LAK run on W5Mo2N7 in P-6m2, at 6 GPa finished: density of states within about 0.4 eV of the Fermi level = 0.505 states/eV per atom
r²SCAN run on ordered Ta0.125Nb0.875N in Pmm2 finished: density of states within about 0.4 eV of the Fermi level = 0.175 states/eV per atom
GGA-PBE run on Si4Ge2CSn in P3m1, P3m1-type order, 31% pairs of dissimilar atoms finished: density of states within about 0.4 eV of the Fermi level = 0.177 states/eV per atom
GGA-PBEsol run on Mo6CaS8 in R-3, ε_[0001] = -1.6%, uniaxial (remark: doubtful) finished: density of states within about 0.4 eV of the Fermi level = 0.458 states/eV per atom
GGA-PBE run on ZrTiTaN3 in P-3m1, P-3m1-type order, 0% pairs of dissimilar atoms finished: density of states within about 0.4 eV of the Fermi level = 0.399 states/eV per atom
GGA-PBEsol run on MoSiC2 in P3m1, P3m1-type order, 25% pairs of dissimilar atoms finished: density of states within about 0.4 eV of the Fermi level = 0.399 states/eV per atom
GGA-PBE run on indite (FeIn2S4) finished: density of states within about 0.4 eV of the Fermi level = 0.371 states/eV per atom, spin polarisation near the Fermi level = -98.44 %, largest spin moment on one atom = 3.334 μB
GGA-PBEsol run on Ga3Al3N2As4 in P3m1 finished: density of states within about 0.4 eV of the Fermi level = 0.090 states/eV per atom
DFT-LDA run on Ni5AuZn6 in Pmmm, ε_biax = +3% in the (100) plane finished: density of states within about 0.4 eV of the Fermi level = 0.410 states/eV per atom, energy relative to the unstrained cell = 5.512 meV/atom, mean in-plane stress, positive in tension = 1.303 GPa
PBE+D4 run on As8Te9 in R-3m, biaxially strained by -1.5% in the (0001) plane, cell otherwise fixed finished: density of states within about 0.4 eV of the Fermi level = 0.199 states/eV per atom
DFT-LDA run on AlB7N7P in Imm2 (remark: doubtful) finished: density of states within about 0.4 eV of the Fermi level = 0.051 states/eV per atom
PBE+D3(BJ) run on WMoTe4 in Pm, -1% biaxial strain in the (001) plane finished: density of states within about 0.4 eV of the Fermi level = 0.323 states/eV per atom, energy relative to the unstrained cell = 2.111 meV/atom, mean in-plane stress, positive in tension = -1.326 GPa
GGA-PBEsol run on Cu4GaNbO8 in I-4m2 finished: density of states within about 0.4 eV of the Fermi level = 0.260 states/eV per atom, spin polarisation near the Fermi level = -16.55 %, largest spin moment on one atom = 0.563 μB
vdW-DF2 run on Mn2Rh2SbIn3 in Pm, same cell size and shape as Mn2Rh2SbBi3 finished: density of states within about 0.4 eV of the Fermi level = 0.717 states/eV per atom, largest spin moment on one atom = 3.826 μB
GGA-PBE run on Nb5ZrN6 in P-3m1, same cell size and shape as Hf5ZrN6 finished: density of states within about 0.4 eV of the Fermi level = 0.506 states/eV per atom
GGA-PBEsol run on TiCo2NiSi2 in Pmc21, -3% uniaxial strain along [100] finished: density of states within about 0.4 eV of the Fermi level = 0.668 states/eV per atom, energy relative to the unstrained cell = 4.660 meV/atom, uniaxial stress, positive in tension = -4.363 GPa